First-principles data

Nb2 Si2 Ta1 [No. 127] by PET-OMAD-S (machine-learned potential) (remark: without LO-TO splitting) => highest-frequency Γ mode without LO–TO splitting 454 1/cm